DFT results

Calculations on the platinum interstitial in sapphire (Al₂O₃) (net spin 0 μB at charge +2 and 1 μB at charge +1) with DFT-r2SCAN yield a mass-weighted displacement ΔQ between the charge states (+2/+1) of 5.53 amu^½ Å and a largest displacement of an atom between the charge states (+2/+1) of 0.34 Å. Calculations on a substitutional oxygen dopant in cubic diamond (C) (net spin 1 μB at charge -1 and 0 μB at charge -2) with DFT-r2SCAN (remark: one charge would lose its carrier to a band) yield a mass-weighted displacement ΔQ between the charge states (-1/-2) of 0.32 amu^½ Å and a largest displacement of an atom between the charge states (-1/-2) of 0.06 Å. With DD-r2SCAN, we obtain for nitrogen incorporated on the oxygen sublattice neighboring the hydrogen interstitial in quartz (SiO₂) (P3₂21) (net spin 1 μB at charge -1 and 0 μB at charge -2, in a metastable form at charge -2) (remark: one charge is never the lowest (negative U); the pair isn't bound at some charges) a mass-weighted displacement ΔQ between the charge states (-1/-2) of 5.60 amu^½ Å and a largest displacement of an atom between the charge states (-1/-2) of 0.85 Å. Calculations on a substitutional zinc dopant neighboring the sodium interstitial in Si (net spin 1 μB at charge 0 and 0 μB at charge -1) with DFT-r2SCAN (remark: less sure for a partly filled level; depends on the cell's size) yield a mass-weighted displacement ΔQ between the charge states (0/-1) of 0.61 amu^½ Å and a largest displacement of an atom between the charge states (0/-1) of 0.04 Å. Calculations on the oxygen self-interstitial neighboring the oxygen self-interstitial in InGaZnO₄ (P2/m) (with its cations ordered, net spin 1 μB at charge -1 and 0 μB at charge -2) with DFT-r2SCAN (remark: one charge is never the lowest (negative U); the pair isn't bound at some charges) yield a mass-weighted displacement ΔQ between the charge states (-1/-2) of 5.50 amu^½ Å and a largest displacement of an atom between the charge states (-1/-2) of 0.54 Å. Calculations on Cu on Zr's site in monoclinic ZrO2 (P21/c) (net spin 3 μB at charge +2 and 2 μB at charge +1) with DD-r2SCAN (remark: the same atoms are lower as another defect; the spin is unsure) yield a mass-weighted displacement ΔQ between the charge states (+2/+1) of 2.67 amu^½ Å and a largest displacement of an atom between the charge states (+2/+1) of 0.16 Å. Calculations on aluminum incorporated on the silicon sublattice neighboring carbon incorporated on the silicon sublattice in beta-Si₃N₄ (P6₃/m) (net spin 1 μB at charge 0 and 0 μB at charge -1, in a metastable form at charge -1) with DFT-HSE06 yield a mass-weighted displacement ΔQ between the charge states (0/-1) of 1.26 amu^½ Å and a largest displacement of an atom between the charge states (0/-1) of 0.16 Å. Calculations on tantalum incorporated on the gallium sublattice in GaP (net spin 1 μB at charge +1 and 2 μB at charge 0) with DD-r2SCAN yield a mass-weighted displacement ΔQ between the charge states (+1/0) of 1.13 amu^½ Å and a largest displacement of an atom between the charge states (+1/0) of 0.04 Å.